We ran r²SCAN on a neutral Zn vacancy (site 5 of 6) in CdZn6Te7 in R3m (42-atom cell, from the pure elements) (remark: doubtful) and found that its formation enthalpy is 2.65 eV.
We ran PET-OMAD-S (machine-learned potential) on a neutral Cu vacancy defect (site 2 of 3) in tetragonal Cu5S4 in I-42m (supercell size: 36 atoms, chemical potential limit: Cu-rich) and found that its formation enthalpy is 1.30 eV.
We ran r²SCAN on a neutral Ni antisite on the Ga site in tetragonal Ga2Cu2NiPdZr2 in P-4m2 (vs. pure elements, 32 atoms/cell) and found that its formation enthalpy is 1.25 eV.
When a neutral Ca vacancy in CaTlTeI in R3m (28-atom cell, from the pure elements) is calculated with DFT-LDA (remark: doubtful: it includes the strain energy of another functional's geometry), the formation enthalpy is 5.29 eV.
When a neutral H interstitial defect in hexagonal Cu15Ni in P-6m2 (supercell size: 48 atoms, chemical potential limit: Cu-rich) is calculated with r²SCAN, the formation enthalpy is 0.17 eV.
When a neutral Ge vacancy (site 2 of 10) in Ge10SiC in Cm (36-atom cell, from the pure elements) is calculated with GGA-PBEsol, the formation enthalpy is 1.87 eV.
We ran PET-OMat-S (machine-learned potential) on a neutral Sn interstitial in Cs2SnCl6 in P-3m1 (27-atom cell, from the pure elements) and found that its formation enthalpy is -0.42 eV.
When a neutral O vacancy defect (next to 4 Zn) in monoclinic Zn5MgO6 in P2 (vs. pure elements, 24 atoms/cell) is calculated with GGA-PBEsol (remark: doubtful: it relaxed to a cell whose proportions differ from the given one's by over 8%), the formation enthalpy is 3.87 eV.
We ran PET-OMat-S (machine-learned potential) on a neutral Hf vacancy defect in tetragonal AgAuHf in I4mm (vs. pure elements, 27 atoms/cell) and found that its formation enthalpy is 1.13 eV.
We ran optB88-vdW on a neutral Mo vacancy in TaMoS3Se in P-3m1 (36-atom cell, from the pure elements) (remark: doubtful: it includes the strain energy of another functional's geometry) and found that its formation enthalpy is 5.80 eV.
When a neutral Pt antisite on the Mg site in tetragonal Pt6Mg2B in P4/mmm (vs. pure elements, 36 atoms/cell) is calculated with PET-OMat-S (machine-learned potential), the formation enthalpy is 2.87 eV.
When a neutral Pb antisite on the Sn site (next to 6 S) in monoclinic SnPb3S3Se in Cm (vs. pure elements, 48 atoms/cell) is calculated with SevenNet-l3i5 (machine-learned potential), the formation enthalpy is -0.25 eV.
When a neutral As interstitial in In4GaAs3Sb2 in Cm (30-atom cell, from the pure elements) is calculated with DFT-LDA (remark: doubtful: it includes the strain energy of another functional's geometry), the formation enthalpy is 2.19 eV.
We ran PET-OMat-S (machine-learned potential) on a neutral Ti vacancy defect in trigonal SnTiZr in P31m (vs. pure elements, 27 atoms/cell) and found that its formation enthalpy is 1.51 eV.
We ran GGA-PBEsol on a neutral Zr vacancy defect in rhombohedral AlZr2N in R-3m (vs. pure elements, 52 atoms/cell) (remark: doubtful) and found that its formation enthalpy is 3.32 eV.
When a neutral Fe-on-Si antisite in Mn4Fe2GeSi in P-4m2 (32-atom cell, from the pure elements) is calculated with r²SCAN (remark: doubtful: the cell may not be fully relaxed), the formation enthalpy is 1.14 eV.